Computed values

When the (001) Ni6Ir2Mn surface (space group No. 2) (film thickness 21.6 Å) is calculated with r2SCAN+rVV10 (remark: not the ground state), the density of states within about 0.2 eV of the Fermi energy is 0.924 states/eV per atom, the near-E_F spin polarization is -40.98 % and the highest spin magnetic moment among all atomic sites is 3.526 μ_B.
When SnCdPbTe3 (space group No. 44) is calculated with vdW-DF2, the density of states within about 0.2 eV of the Fermi energy is 0.195 states/eV per atom.
When the (101) Ti5Se4 surface (space group No. 87) (film thickness 9.7 Å) is calculated with DFT (r2SCAN), the density of states within about 0.2 eV of the Fermi energy is 0.866 states/eV per atom.
We ran r2SCAN+D3(BJ) on the (110) surface of Pd7SnP2 (space group Fmmm) (4.0 Å film) (remark: doubtful) and found that its density of states within about 0.2 eV of the Fermi energy is 0.442 states/eV per atom.
When the (110) GaMn2W surface (space group No. 225) (film thickness 4.1 Å) is calculated with hybrid DFT (HSE06) (remark: doubtful: the cells may be in different spin or electronic states, so their differences needn't come from the stated change), the density of states within about 0.2 eV of the Fermi energy is 0.348 states/eV per atom, the near-E_F spin polarization is -68.26 % and the highest spin magnetic moment among all atomic sites is 3.470 μ_B.
When the (110) In2SbSe surface (space group No. 123) (film thickness 11.9 Å) is calculated with r2SCAN+D4+SOC (remark: doubtful), the density of states within about 0.2 eV of the Fermi energy is 0.304 states/eV per atom.
When the (0001) elemental ruthenium surface (space group No. 166) (film thickness 17.1 Å) is calculated with DFT (r2SCAN), the density of states within about 0.2 eV of the Fermi energy is 0.967 states/eV per atom.
When the (010) surface of TaPt5 (space group Cmmm) (17.7 Å film) is calculated with hybrid DFT (HSE06), the density of states within about 0.2 eV of the Fermi energy is 0.516 states/eV per atom.